- SrZnSb2 (P4/nmm, No. 129), Sr-site K (K_Sr), 1 in 8: DFT-PBEsol ΔE_sub 1.53 eV
- Ti8PdSi2Sb4 (C2), neutral Pd-on-Sb antisite, 30-atom cell: DFT (r2SCAN) density of states within about 0.4 eV of the Fermi energy 0.922 states/eV per atom
- monoclinic Sc2O3, Sc-site Au (Au_Sc) (site 2 of 3), 1 in 12: hybrid DFT (HSE06) (remark: doubtful: the result may have an error that comes from the set-up or the analysis) average of the 6 shortest interatomic distances from the doping site 2.267 Å
- LaPdCd (P31m), Au substituting for Pd (next to 3 Cd and 6 La), 1 in 9: hybrid DFT (HSE06) density of states within about 0.4 eV of the Fermi energy 0.600 states/eV per atom
- Ag6SnSb (P4/mmm, No. 123), neutral Sn-site vacancy (V_Sn), 32-atom cell, from the pure elements: DFT (r2SCAN) (remark: doubtful) E_f 0.78 eV
- L21 TiCu2Al, Al-site Cd (Cd_Al), 1 in 8: BEEF-vdW density of states within about 0.4 eV of the Fermi energy 0.483 states/eV per atom
- Rb2TeBr6 (I4/m, No. 87), Br-site Se (Se_Br) (1-fold site), 1 in 24: PET-OMat-S (machine-learned potential) ΔE_sub 1.85 eV
- RhCuSe4 (P2/m, No. 10): PET-OMat-S (machine-learned potential) volume 20.7 Å^3/atom
- Sr2RuCoSi2 (P-4m2, No. 115): DFT (r2SCAN) cell parameter a 4.076 Å, lattice constant c 8.774 Å, density 4.458 g/cc, average nearest-neighbor distance ⟨dNN⟩ 2.625 Å, average distance between Co and its 4 nearest neighbours 2.313 Å
- Cs2NaMnH6 (P-3m1, No. 164), neutral Na-site vacancy (V_Na), 60-atom cell: r²SCAN+rVV10 calculated maximum gap around the Fermi energy 1.128 eV, calculated E_gap (HOMO-LUMO) 0.072 eV
- AgBS2 (P21, No. 4): DFT (r2SCAN) (remark: without LO-TO splitting) maximum zone-center phonon frequency (no LO-TO splitting) 911 cm⁻¹
- Pt3ZnPbSb (Amm2, No. 38): HSE12+SOC density of states within about 0.4 eV of the Fermi energy 0.266 states/eV per atom, mixing energy relative to Pt3ZnSb2 and Pt3ZnPb2 in the Cmcm structure -0.059 meV atom⁻¹
- Mg4Co (C2/c, No. 15), Co-site Ni (Ni_Co), 1 in 6: hybrid DFT (HSE06) density of states within about 0.4 eV of the Fermi energy 0.320 states/eV per atom, spin polarization near the Fermi level -9.90 %, net spin magnetization integrated over the cell 7.814 Bohr magnetons, largest atomic spin magnetic moment 1.807 Bohr magnetons
- Ni2Si (P4/nmm): DFT (r2SCAN) formation enthalpy -0.47 eV per atom; vs experiment: Ni2Si (anti-PbCl2 type, low-temperature form, Pnma): formation enthalpy = -132 kJ/mol (298 K)
- MgSc4Ir2Cu (R-3m, No. 166): hybrid DFT (HSE06) density of states within about 0.4 eV of the Fermi energy 0.528 states/eV per atom
- ordered In0.125Ga0.5Al0.375Se (P3m1, No. 156), Al-site Si (Si_Al) (site 1 of 3), 1 in 12: r²SCAN+D3(BJ) cell parameter a 3.783 Å, lattice constant c 32.55 Å, average of the 4 shortest interatomic distances from the doping site 2.425 Å, volumetric strain based on volume per atom -0.164 %
- InCoF6 (R-3, No. 148): PBEsol+DMFT maximum dynamically screened moment of a d shell in the paramagnetic state 3.815 Bohr magnetons, largest unscreened (instantaneous) d-shell local moment 3.837 Bohr magnetons
- In2AlGa2P3S3 (Pmm2): DFT-PBEsol formation enthalpy -0.48 eV per atom
- Ir2NiGe4, (001) film, about 11 Å thick (on the ordered crystal's own axes): DFT (LDA) density of states within about 0.2 eV of the Fermi energy 0.518 states/eV per atom
- Cd3Hg3S2Te4 (Pm, No. 6), neutral Cd-site vacancy (V_Cd) (next to 4 Te), 24-atom cell, from the pure elements: DFT (LDA) (remark: doubtful: it includes the strain energy of another functional's geometry) E_f 2.18 eV
- CdI2-type SiS2, Si-site Mo (Mo_Si), 1 in 9: r²SCAN+rVV10 calculated maximum gap around the Fermi energy 0.246 eV, calculated E_gap (HOMO-LUMO) 0.207 eV
- Hf4SiN3 (P63/mmc, No. 194), neutral Si self-interstitial (Si_i), 48-atom cell: DFT (r2SCAN) maximum atomic displacement in the host lattice 1.358 Å
- Ti2Ag(100) surface (I4/mmm, No. 139), 7.3 Å film: DFT-PBEsol work function φ 3.60 eV
- Si2CGe (Pmc21, No. 26), Si-site Pb (Pb_Si) (site 1 of 4), 1 in 16: DFT-PBEsol (remark: doubtful: the cell, or its vacuum, may be too small for this result) density of states within about 0.4 eV of the Fermi energy 0.199 states/eV per atom